Calculated properties

* Sb at the fcc Cu Σ9 (221)[1-10] symmetric tilt GB, solute coverage of one atom per 0.77 nm²: r2SCAN (remark: not checked against measurements) segregation energy to the free surface, referenced to a substitutional solute in bulk Cu, without solute migration to another surface site after cleavage (negative favours segregation) -1.71 eV
* Co at the coincidence boundary between Cu (111) and Ti (0001), 1 solute per 0.66 nm², 4:3 surface unit cell match, twist angle 30°, Ti strain -0.6% and -0.6%: r2SCAN (remark: not checked against measurements; an idealized interface, with no sites tried inside the Ti; the conductor would break within itself first) solute segregation energy from a bulk Cu substitutional site to the Ti fracture surface (negative = favourable) 0.10 eV
* Zr at the coincidence interface of Cu(111) with N-terminated WC-type TaN(0001), one solute atom per 0.66 nm², matched at 4:3 surface cells, rotated by 30°, TaN strained by -0.6% and -0.6%: r2SCAN (remark: not checked against measurements; an idealized interface, with no sites tried inside the TaN; the two sides sheared, so it depends on the coverage; the fracture surfaces are metastable) E_seg^FS, solute from a bulk substitutional site in Cu to the Cu fracture surface (negative = binding) -0.38 eV
* Ag at the coincidence interface of Cu(111) with Ti-terminated TiN(111), one solute atom per 0.66 nm², matched at 4:3 surface cells, rotated by 30°, TiN strained by -2.4% and -2.4%: r2SCAN (remark: not checked against measurements; an idealized interface, with no sites tried inside the TiN; the conductor would break within itself first) E_seg^FS, solute from a bulk substitutional site in Cu to the Cu fracture surface (negative = binding) -0.58 eV
* Ti at the coincidence interface of Cu(111) with Ru(0001), one solute atom per 0.72 nm², matched at 13:12 surface cells, rotated by 16.1°, Ru strained by -2.7% and -2.7%: r2SCAN (remark: not checked against measurements; an idealized interface, with no sites tried inside the Ru; the conductor would break within itself first) E_seg^FS, solute from a bulk substitutional site in Cu to the Cu fracture surface (negative = binding) -0.20 eV